Relaxed structures from a DFT study of an NbOI2-type monolayer of NbOClI (Cl and I on alternate bridges, with the metals paired across Cl)

They can include metastable forms, forms that only their symmetry keeps from distorting, and reference structures, such as a clean host or a free molecule. Many lattices were held, and may come from another functional.

A free-standing sheet (2 Cl, 2 I, 2 Nb and 2 O atoms), relaxed in r2SCAN+rVV10 with the lattice free:
8
Lattice="3.8757 0 0 0 7.177 0 0 0 18" pbc="T T F"
Cl 0.019 0 7.041
I 0.003 3.588 7.054
Nb 0.141 1.467 9
O 1.972 1.517 9
Nb 0.141 5.71 9
O 1.972 5.66 9
I 0.003 3.588 10.946
Cl 0.019 0 10.959

A free-standing sheet (2 Cl, 2 I, 2 Nb and 2 O atoms), relaxed in r2SCAN+rVV10:
8
Lattice="3.8757 0 0 0 7.177 0 0 0 18" pbc="T T F"
Cl 0.049 0 7.039
I 0.049 3.588 7.051
Nb 0.049 1.466 9
O 1.987 1.514 9
Nb 0.049 5.711 9
O 1.987 5.663 9
I 0.049 3.588 10.949
Cl 0.049 0 10.961

A free-standing sheet (2 Cl, 2 I, 2 Nb and 2 O atoms), relaxed in r2SCAN+rVV10:
8
Lattice="3.8757 0 0 0 7.177 0 0 0 18" pbc="T T F"
Cl 0.019 0 7.053
I 0.004 3.589 7.065
Nb 0.14 1.467 9.011
O 1.972 1.518 9.011
Nb 0.14 5.71 9.011
O 1.973 5.659 9.011
Cl 0.019 0 10.97
I 0.003 3.588 10.957

A free-standing sheet (2 Cl, 2 I, 2 Nb and 2 O atoms), relaxed in r2SCAN+rVV10:
8
Lattice="3.8757 0 0 0 7.177 0 0 0 18" pbc="T T F"
Cl 0.049 0 7.038
I 0.049 3.588 7.057
O 1.984 1.503 9
Nb 3.824 1.464 9
Nb 0.151 5.713 9
O 1.99 5.674 9
I 0.049 3.588 10.943
Cl 0.049 0 10.962

A free-standing sheet (2 Cl, 2 I, 2 Nb and 2 O atoms), relaxed in r2SCAN+rVV10 with the lattice free:
8
Lattice="3.8465 0 0 0 7.1823 0 0 0 18" pbc="T T F"
Cl 0.049 0 7.038
I 0.049 3.591 7.05
Nb 0.049 1.466 9
O 1.972 1.521 9
Nb 0.049 5.716 9
O 1.972 5.661 9
I 0.049 3.591 10.95
Cl 0.049 0 10.962

A free-standing sheet (2 Cl, 2 I, 2 Nb and 2 O atoms), relaxed in r2SCAN+rVV10 with the lattice free:
8
Lattice="3.8706 0.0226 0 0.0414 7.1793 0 0 0 18" pbc="T T F"
Cl 0.049 0 7.038
I 0.07 3.59 7.057
O 1.989 1.518 9
Nb 3.829 1.487 9
Nb 0.181 5.715 9
O 2.022 5.684 9
I 0.07 3.59 10.943
Cl 0.049 0 10.962

A free-standing sheet (2 Cl, 2 I, 2 Nb and 2 O atoms), relaxed in r2SCAN+rVV10 with the lattice free:
8
Lattice="3.8791 0 0 0 6.9721 0 0 0 18" pbc="T T F"
I 0.023 0 6.701
Cl 3.873 3.486 7.363
Nb 0.146 1.552 9
O 1.973 1.587 9
Nb 0.146 5.42 9
O 1.973 5.385 9
Cl 3.873 3.486 10.637
I 0.023 0 11.299

A free-standing sheet (2 Cl, 2 I, 2 Nb and 2 O atoms), relaxed in r2SCAN+rVV10 while held at one point of the path of reversal:
8
Lattice="3.8757 0 0 0 7.177 0 0 0 18" pbc="T T F"
Cl 0.049 0 7.053
I 0.05 3.588 7.072
O 1.984 1.503 9.015
Nb 3.824 1.464 9.014
Nb 0.15 5.713 9.015
O 1.989 5.673 9.014
Cl 0.05 0 10.977
I 0.049 3.589 10.958

A free-standing sheet (4 Cl, 4 I, 4 Nb and 4 O atoms), relaxed in r2SCAN+rVV10:
16
Lattice="3.8757 0 0 0 14.3539 0 0 0 18" pbc="T T F"
Cl 0.035 0 7.042
Cl 0.064 7.177 7.042
I 0.049 3.588 7.054
I 0.049 10.765 7.054
O 1.958 1.517 9
Nb 3.793 1.467 9
Nb 0.181 5.71 9
O 2.016 5.66 9
Nb 0.181 8.644 9
O 2.016 8.694 9
O 1.958 12.837 9
Nb 3.793 12.887 9
I 0.049 3.588 10.946
I 0.049 10.765 10.946
Cl 0.035 0 10.958
Cl 0.064 7.177 10.958

A free-standing sheet (4 Cl, 4 I, 4 Nb and 4 O atoms), relaxed in r2SCAN+rVV10:
16
Lattice="3.8757 0 0 0 14.3539 0 0 0 18" pbc="T T F"
Cl 0.019 0 7.042
Cl 0.019 7.177 7.042
I 0.003 3.588 7.053
I 0.003 10.765 7.053
Nb 0.14 1.467 9
O 1.973 1.519 9
Nb 0.14 5.71 9
O 1.973 5.658 9
Nb 0.14 8.644 9
O 1.973 8.696 9
O 1.973 12.835 9
Nb 0.14 12.887 9
I 0.003 3.588 10.947
I 0.003 10.765 10.947
Cl 0.019 0 10.958
Cl 0.019 7.177 10.958

A free-standing sheet (2 Cl, 2 I, 2 Nb and 2 O atoms), relaxed in r2SCAN with the lattice free:
8
Lattice="3.8938 0 0 0 7.2141 0 0 0 18" pbc="T T F"
Cl 0.015 0 7.044
I 3.891 3.607 7.06
Nb 0.156 1.472 9
O 1.976 1.521 9
Nb 0.156 5.742 9
O 1.976 5.693 9
I 3.891 3.607 10.94
Cl 0.015 0 10.956

A free-standing sheet (2 Cl, 2 I, 2 Nb and 2 O atoms), relaxed in r2SCAN:
8
Lattice="3.8938 0 0 0 7.2141 0 0 0 18" pbc="T T F"
Cl 0.05 0 7.041
I 0.05 3.607 7.056
Nb 0.05 1.471 9
O 1.996 1.516 9
Nb 0.05 5.743 9
O 1.996 5.698 9
I 0.05 3.607 10.944
Cl 0.05 0 10.959

A free-standing sheet (2 Cl, 2 I, 2 Nb and 2 O atoms), relaxed in r2SCAN:
8
Lattice="3.8938 0 0 0 7.2141 0 0 0 18" pbc="T T F"
Cl 0.015 0 7.057
I 3.891 3.607 7.073
Nb 0.156 1.472 9.013
O 1.977 1.521 9.013
Nb 0.156 5.742 9.013
O 1.976 5.693 9.012
Cl 0.015 0 10.969
I 3.891 3.607 10.952

A free-standing sheet (2 Cl, 2 I, 2 Nb and 2 O atoms), relaxed in r2SCAN:
8
Lattice="3.8938 0 0 0 7.2141 0 0 0 18" pbc="T T F"
Cl 0.05 0 7.04
I 0.05 3.607 7.064
O 1.998 1.503 9
Nb 3.824 1.468 9
Nb 0.169 5.746 9
O 1.995 5.711 9
I 0.05 3.607 10.936
Cl 0.05 0 10.96

A free-standing sheet (2 Cl, 2 I, 2 Nb and 2 O atoms), relaxed in r2SCAN with the lattice free:
8
Lattice="3.8527 0 0 0 7.2218 0 0 0 18" pbc="T T F"
Cl 0.049 0 7.039
I 0.049 3.611 7.055
Nb 0.049 1.471 9
O 1.975 1.526 9
O 1.975 5.696 9
Nb 0.049 5.751 9
I 0.049 3.611 10.945
Cl 0.049 0 10.961

A free-standing sheet (2 Cl, 2 I, 2 Nb and 2 O atoms), relaxed in r2SCAN with the lattice free:
8
Lattice="3.8886 0.0263 0 0.0484 7.2167 0 0 0 18" pbc="T T F"
Cl 0.049 0 7.039
I 0.074 3.609 7.064
O 2.003 1.521 9
Nb 3.83 1.495 9
Nb 0.206 5.748 9
O 2.033 5.723 9
I 0.074 3.609 10.936
Cl 0.049 0 10.961

A free-standing sheet (2 Cl, 2 I, 2 Nb and 2 O atoms), relaxed in r2SCAN with the lattice free:
8
Lattice="3.8975 0 0 0 7.008 0 0 0 18" pbc="T T F"
I 0.02 0 6.704
Cl 3.886 3.504 7.369
Nb 0.161 1.56 9
O 1.977 1.59 9
Nb 0.161 5.448 9
O 1.977 5.418 9
Cl 3.886 3.504 10.631
I 0.02 0 11.296

A free-standing sheet (2 Cl, 2 I, 2 Nb and 2 O atoms), relaxed in r2SCAN while held at one point of the path of reversal:
8
Lattice="3.8938 0 0 0 7.2141 0 0 0 18" pbc="T T F"
Cl 0.05 0 7.057
I 0.05 3.607 7.081
O 1.997 1.503 9.017
Nb 3.824 1.468 9.017
Nb 0.169 5.746 9.017
O 1.995 5.711 9.017
Cl 0.05 0 10.977
I 0.049 3.607 10.953

A free-standing sheet (4 Cl, 4 I, 4 Nb and 4 O atoms), relaxed in r2SCAN:
16
Lattice="3.8938 0 0 0 14.4282 0 0 0 18" pbc="T T F"
Cl 0.032 0 7.044
Cl 0.067 7.214 7.044
I 0.05 3.607 7.06
I 0.05 10.821 7.06
O 1.966 1.521 9
Nb 3.789 1.472 9
Nb 0.204 5.742 9
O 2.027 5.693 9
Nb 0.204 8.686 9
O 2.027 8.735 9
O 1.966 12.907 9
Nb 3.789 12.957 9
I 0.05 3.607 10.94
I 0.05 10.821 10.94
Cl 0.032 0 10.956
Cl 0.067 7.214 10.956

A free-standing sheet (4 Cl, 4 I, 4 Nb and 4 O atoms), relaxed in r2SCAN:
16
Lattice="3.8938 0 0 0 14.4282 0 0 0 18" pbc="T T F"
Cl 0.015 0 7.045
Cl 0.015 7.214 7.045
I 3.891 3.607 7.059
I 3.891 10.821 7.059
Nb 0.156 1.472 9
O 1.977 1.522 9
Nb 0.156 5.742 9
O 1.977 5.692 9
Nb 0.156 8.686 9
O 1.977 8.736 9
O 1.977 12.906 9
Nb 0.156 12.956 9
I 3.891 3.607 10.941
I 3.891 10.821 10.941
Cl 0.015 0 10.955
Cl 0.015 7.214 10.955

A free-standing sheet (2 Cl, 2 I, 2 Nb and 2 O atoms), relaxed in PBEsol with the lattice free:
8
Lattice="3.857 0 0 0 7.1461 0 0 0 18" pbc="T T F"
Cl 0.027 0 7.059
I 0.014 3.573 7.076
Nb 0.114 1.464 9
O 1.97 1.526 9
O 1.97 5.62 9
Nb 0.114 5.682 9
Cl 0.027 0 10.941
I 0.014 3.573 10.924

A free-standing sheet (2 Cl, 2 I, 2 Nb and 2 O atoms), relaxed in PBEsol:
8
Lattice="3.857 0 0 0 7.1461 0 0 0 18" pbc="T T F"
Cl 0.049 0 7.057
I 0.049 3.573 7.074
Nb 0.049 1.463 9
O 1.978 1.524 9
O 1.978 5.622 9
Nb 0.049 5.683 9
Cl 0.049 0 10.943
I 0.049 3.573 10.926

A free-standing sheet (2 Cl, 2 I, 2 Nb and 2 O atoms), relaxed in PBEsol:
8
Lattice="3.857 0 0 0 7.1461 0 0 0 18" pbc="T T F"
Cl 0.027 -0.001 7.072
I 0.014 3.573 7.089
Nb 0.114 1.463 9.013
O 1.97 1.527 9.013
O 1.97 5.621 9.014
Nb 0.114 5.681 9.013
I 0.014 3.573 10.938
Cl 0.027 0 10.954

A free-standing sheet (2 Cl, 2 I, 2 Nb and 2 O atoms), relaxed in PBEsol:
8
Lattice="3.857 0 0 0 7.1461 0 0 0 18" pbc="T T F"
Cl 0.049 0 7.057
I 0.049 3.573 7.077
O 1.972 1.518 9
Nb 3.836 1.462 9
O 1.983 5.628 9
Nb 0.119 5.684 9
Cl 0.049 0 10.943
I 0.049 3.573 10.923

A free-standing sheet (2 Cl, 2 I, 2 Nb and 2 O atoms), relaxed in PBEsol with the lattice free:
8
Lattice="3.8422 0 0 0 7.1499 0 0 0 18" pbc="T T F"
Cl 0.049 0 7.057
I 0.049 3.575 7.074
Nb 0.049 1.463 9
O 1.97 1.529 9
O 1.97 5.621 9
Nb 0.049 5.687 9
Cl 0.049 0 10.943
I 0.049 3.575 10.926

A free-standing sheet (2 Cl, 2 I, 2 Nb and 2 O atoms), relaxed in PBEsol with the lattice free:
8
Lattice="3.8526 0.0142 0 0.0258 7.1484 0 0 0 18" pbc="T T F"
Cl 0.049 0 7.057
I 0.062 3.574 7.077
O 1.974 1.529 9
Nb 3.841 1.477 9
O 2.002 5.634 9
Nb 0.135 5.686 9
Cl 0.049 0 10.943
I 0.062 3.574 10.923

A free-standing sheet (2 Cl, 2 I, 2 Nb and 2 O atoms), relaxed in PBEsol with the lattice free:
8
Lattice="3.8654 0 0 0 6.9345 0 0 0 18" pbc="T T F"
I 0.026 0 6.725
Cl 0.001 3.467 7.372
Nb 0.13 1.552 9
O 1.972 1.581 9
Nb 0.13 5.383 9
O 1.972 5.354 9
Cl 0.001 3.467 10.628
I 0.026 0 11.275

A free-standing sheet (2 Cl, 2 I, 2 Nb and 2 O atoms), relaxed in PBEsol while held at one point of the path of reversal:
8
Lattice="3.857 0 0 0 7.1461 0 0 0 18" pbc="T T F"
Cl 0.049 0 7.072
I 0.049 3.573 7.092
O 1.972 1.517 9.015
Nb 3.839 1.463 9.015
O 1.983 5.628 9.014
Nb 0.116 5.684 9.015
I 0.049 3.573 10.938
Cl 0.049 0 10.958

A free-standing sheet (4 Cl, 4 I, 4 Nb and 4 O atoms), relaxed in PBEsol:
16
Lattice="3.857 0 0 0 14.2922 0 0 0 18" pbc="T T F"
Cl 0.038 0 7.059
I 0.049 3.573 7.075
Cl 0.06 7.146 7.059
I 0.049 10.719 7.075
O 1.954 1.525 9
Nb 3.812 1.464 9
O 2.001 5.621 9
Nb 0.143 5.682 9
Nb 0.143 8.61 9
O 2.001 8.671 9
O 1.954 12.767 9
Nb 3.812 12.829 9
Cl 0.038 0 10.941
I 0.049 3.573 10.925
Cl 0.06 7.146 10.941
I 0.049 10.719 10.925

A free-standing sheet (4 Cl, 4 I, 4 Nb and 4 O atoms), relaxed in PBEsol:
16
Lattice="3.857 0 0 0 14.2922 0 0 0 18" pbc="T T F"
Cl 0.027 0 7.059
I 0.014 3.573 7.075
Cl 0.027 7.146 7.059
I 0.014 10.719 7.075
Nb 0.114 1.464 9
O 1.97 1.526 9
O 1.97 5.62 9
Nb 0.114 5.682 9
Nb 0.114 8.61 9
O 1.97 8.672 9
Nb 0.114 12.828 9
O 1.97 12.766 9
Cl 0.027 0 10.941
I 0.014 3.573 10.925
Cl 0.027 7.146 10.941
I 0.014 10.719 10.925

A free-standing sheet (2 Cl, 2 I, 2 Nb and 2 O atoms), relaxed in LDA:
8
Lattice="3.8205 0 0 0 7.0801 0 0 0 18" pbc="T T F"
Cl 0.049 0 7.068
I 0.049 3.54 7.078
Nb 0.049 1.453 9
O 1.959 1.522 9
Nb 0.048 5.627 9
O 1.959 5.558 9
Cl 0.049 0 10.932
I 0.049 3.54 10.922

A free-standing sheet (2 Cl, 2 I, 2 Nb and 2 O atoms), relaxed in LDA with the lattice free:
8
Lattice="3.8207 0.0003 0 -0.0001 7.08 0 0 0 18" pbc="T T F"
Cl 0.049 0 7.068
I 0.049 3.54 7.078
Nb 0.049 1.453 9
O 1.959 1.522 9
Nb 0.049 5.627 9
O 1.959 5.559 9
Cl 0.049 0 10.932
I 0.049 3.54 10.922

A free-standing sheet (2 Cl, 2 I, 2 Nb and 2 O atoms), relaxed in LDA with the lattice free:
8
Lattice="3.8218 0 0 0 6.8696 0 0 0 18" pbc="T T F"
I 0.048 0 6.733
Cl 0.048 3.435 7.372
Nb 0.05 1.539 9
O 1.959 1.577 9
Nb 0.05 5.331 9
O 1.959 5.292 9
Cl 0.048 3.435 10.628
I 0.048 0 11.267

A free-standing sheet (4 Cl, 4 I, 4 Nb and 4 O atoms), loosely relaxed in r2SCAN+rVV10:
16
Lattice="3.8757 0 0 0 14.3539 0 0 0 18" pbc="T T F"
Cl 0.067 0.011 7.04
Cl 0.052 7.188 7.043
I 0.043 3.599 7.057
I 0.091 10.777 7.056
Nb 0.156 1.474 9.001
O 1.997 1.516 9.002
O 1.965 5.676 9.001
Nb 3.8 5.722 9.001
O 1.984 8.71 9.002
Nb 3.816 8.654 9.001
O 2.011 12.859 9.001
Nb 3.851 12.899 9.001
I 0.043 3.599 10.946
I 0.091 10.777 10.947
Cl 0.067 0.01 10.963
Cl 0.052 7.188 10.96

A free-standing sheet (2 Cl, 2 I, 2 Nb and 2 O atoms), loosely relaxed in r2SCAN+rVV10:
8
Lattice="3.8757 0 0 0 7.177 0 0 0 18" pbc="T T F"
Cl 0.015 7.135 7.039
I 0.015 3.546 7.057
Nb 0.114 1.421 9.001
O 1.956 1.461 9.001
O 1.951 5.631 9
Nb 3.792 5.67 9.001
I 0.015 3.546 10.944
Cl 0.015 7.134 10.962
